Calculated properties

Within LAK on r2SCAN geometries, a Ga atom (bonded to 5 O at 1.90 to 2.09 Å) in amorphous Ga-Zn oxide (Ga:Zn = 1:1) (defect-free, quenched sample 7) (remark: such values missed their lab check; a learned potential made the glass) is found to have a quadrupole interaction constant C_Q of the ⁷¹Ga nucleus of -18.7 MHz.
Within r2SCAN meta-GGA, a Ga atom (bonded to 4 O; 3.82 Å from the defect) at an O vacancy holding one H (charge +1; as H on metal; the missing O was bonded to 2 In and 1 Ga; nearest metals Ga at 2.0 Å, In at 2.3 Å, In at 2.7 Å, Zn at 3.7 Å and Ga at 3.8 Å) in amorphous In-Ga-Zn oxide (In:Ga:Zn = 10:1:1) (remark: such values missed their lab check; a learned potential made the glass) is found to have a quadrupole interaction constant C_Q of the ⁷¹Ga nucleus of 15.3 MHz and a η$_Q$ of 0.13.
A Ga atom (bonded to 4 O at 1.83 to 1.87 Å) in amorphous In-Ga-Zn oxide (In:Ga:Zn = 2:1:2) (defect-free, quenched sample 7) was studied in r2SCAN with semicore states (remark: such values missed their lab check; a learned potential made the glass), where its quadrupole interaction constant C_Q of the ⁷¹Ga nucleus equals -11.3 MHz.
A Ga atom (bonded to 5 O at 1.87 to 1.98 Å) in a-InGaO (In:Ga = 1:5) (defect-free, quenched sample 3) was studied in LAK on r2SCAN geometries (remark: such values missed their lab check; a learned potential made the glass; the sign means little, as η is near 1), where its quadrupole interaction constant C_Q of the ⁷¹Ga nucleus equals 15.1 MHz.
Within LAK on r2SCAN geometries, a Ga atom (bonded to 5 O; 3.43 Å from the defect) at interstitial H (charge +1; as a hydroxyl; nearest metals Ga at 2.3 Å, Ga at 2.8 Å, Ga at 2.9 Å, Zn at 2.9 Å and Ga at 3.1 Å) in a-GaZnO (Ga:Zn = 5:1) (remark: such values missed their lab check; a learned potential made the glass) is found to have a quadrupole interaction constant C_Q of the ⁷¹Ga nucleus of 24.0 MHz.
Within HSE06 on r2SCAN geometries, a Ga atom (bonded to 4 O; 3.20 Å from the defect) at interstitial H (charge +1; as a hydroxyl; nearest metals Ga at 2.5 Å, Ga at 2.5 Å, Ga at 2.8 Å, Ga at 2.9 Å and Ga at 3.2 Å) in amorphous Ga$_2$O$_3$ (remark: such values missed their lab check; a learned potential made the glass; includes a lasting rearrangement of the glass) is found to have a quadrupole interaction constant C_Q of the ⁷¹Ga nucleus of -14.1 MHz.
Within HSE06 on r2SCAN geometries, a Ga atom (neighbours O at 1.79, 1.85, 1.86 and 1.90 Å; nearest metal In at 2.99 Å; 2.53 Å from the defect) at interstitial H (charge +1; as a hydroxyl; nearest metals Ga at 2.5 Å, In at 2.7 Å, Zn at 2.7 Å, Zn at 2.7 Å and Zn at 2.9 Å) in amorphous In-Ga-Zn-O (In:Ga:Zn = 1:1:2) (remark: such values missed their lab check; a learned potential made the glass) is found to have a quadrupole interaction constant C_Q of the ⁷¹Ga nucleus of -25.8 MHz and a η$_Q$ of 0.61.
Within r2SCAN meta-GGA, a Ga atom (bonded to 4 O; 4.00 Å from the defect) at interstitial H (charge -1; as H on metal; nearest metals Zn at 1.6 Å, Zn at 1.8 Å, Zn at 3.0 Å, Zn at 3.6 Å and Ga at 3.7 Å) in amorphous In-Ga-Zn oxide (In:Ga:Zn = 3:1:2) (remark: such values missed their lab check; a learned potential made the glass; usually not the lowest form at this charge; includes a lasting rearrangement of the glass) is found to have a quadrupole interaction constant C_Q of the ⁷¹Ga nucleus of -14.7 MHz and a η$_Q$ of 0.79.
Within r2SCAN meta-GGA, a Ga atom (bonded to 4 O; 3.14 Å from the defect) at an O vacancy (charge +2; the missing O was bonded to 1 In, 1 Ga and 1 Zn; nearest metals Zn at 1.9 Å, In at 2.2 Å, Zn at 2.5 Å, Ga at 3.1 Å and Zn at 3.4 Å) in a-InGaZnO$_4$ (cooling rate 270 K/ps) (remark: such values missed their lab check; a learned potential made the glass; includes a lasting rearrangement of the glass) is found to have a quadrupole interaction constant C_Q of the ⁷¹Ga nucleus of -21.2 MHz and a η$_Q$ of 0.72.
A Ga atom (bonded to 5 O; 3.90 Å from the defect) at interstitial H (charge -1; as H on metal; nearest metals Ga at 1.6 Å, Zn at 1.8 Å, Zn at 3.0 Å, Ga at 3.4 Å and Ga at 3.4 Å) in amorphous Ga-Zn oxide (Ga:Zn = 2:1) was studied in r2SCAN meta-GGA (remark: such values missed their lab check; a learned potential made the glass; usually not the lowest form at this charge), where its quadrupole interaction constant C_Q of the ⁷¹Ga nucleus equals 23.6 MHz and its η$_Q$ equals 0.08.
A Ga atom (bonded to 4 O at 1.84 to 1.89 Å) in amorphous In-Ga-Zn-O (In:Ga:Zn = 1:3:6) (defect-free, quenched sample 7) was studied in LAK on r2SCAN geometries (remark: such values missed their lab check; a learned potential made the glass), where its quadrupole interaction constant C_Q of the ⁷¹Ga nucleus equals 16.7 MHz.
Within HSE06 on r2SCAN geometries, a Ga atom (bonded to 6 O; 3.11 Å from the defect) at interstitial H (charge -1; as H on metal; nearest metals Ga at 1.8 Å, In at 1.9 Å, Ga at 2.5 Å, Ga at 2.9 Å and Ga at 3.1 Å) in a-InGaO (In:Ga = 2:1) (remark: such values missed their lab check; a learned potential made the glass; usually not the lowest form at this charge) is found to have a quadrupole interaction constant C_Q of the ⁷¹Ga nucleus of -21.1 MHz.
A Ga atom (bonded to 4 O; 3.76 Å from the defect) at an O vacancy holding one H (charge -1; as H on metal; the missing O was bonded to 3 Ga; nearest metals Ga at 1.5 Å, Ga at 2.1 Å, Ga at 2.4 Å, Ga at 3.7 Å and Ga at 3.8 Å) in amorphous In-Ga-Zn-O (In:Ga:Zn = 1:4:1) was studied in LAK on r2SCAN geometries (remark: such values missed their lab check; a learned potential made the glass; metals trap two of the electrons, and in HSE06 such forms are almost never as stable as charge +1), where its quadrupole interaction constant C_Q of the ⁷¹Ga nucleus equals -19.4 MHz.
A Ga atom (bonded to 4 O; 3.34 Å from the defect) at interstitial H (charge +1; as a hydroxyl; nearest metals Ga at 2.3 Å, Ga at 2.5 Å, Ga at 2.5 Å, Ga at 2.9 Å and Zn at 3.0 Å) in amorphous In-Ga-Zn-O (In:Ga:Zn = 2:3:1) was studied in LAK on r2SCAN geometries (remark: such values missed their lab check; a learned potential made the glass; includes a lasting rearrangement of the glass), where its quadrupole interaction constant C_Q of the ⁷¹Ga nucleus equals 12.4 MHz.
A Ga atom (bonded to 5 O; to 4 O without the defect; 3.98 Å from the defect) at an O vacancy holding one H (charge -1; as H on metal; the missing O was bonded to 2 In, 1 Ga and 1 Zn; nearest metals Zn at 1.8 Å, Ga at 2.0 Å, In at 2.2 Å, In at 2.6 Å and In at 3.3 Å) in amorphous In-Ga-Zn-O (In:Ga:Zn = 3:2:1) was studied in HSE06 on r2SCAN geometries (remark: such values missed their lab check; a learned potential made the glass; it may ionize in a larger cell; metals trap two of the electrons, and in HSE06 such forms are almost never as stable as charge +1; includes a lasting rearrangement of the glass), where its quadrupole interaction constant C_Q of the ⁷¹Ga nucleus equals 9.3 MHz.
Within LAK on r2SCAN geometries, a Ga atom (bonded to 4 O; 3.28 Å from the defect) at interstitial H (charge +1; as a hydroxyl; nearest metals Ga at 2.3 Å, Ga at 2.4 Å, In at 2.8 Å, Ga at 2.9 Å and In at 3.0 Å) in amorphous In-Ga-Zn-O (In:Ga:Zn = 1:2:1) (remark: such values missed their lab check; a learned potential made the glass; includes a lasting rearrangement of the glass) is found to have a quadrupole interaction constant C_Q of the ⁷¹Ga nucleus of 25.2 MHz.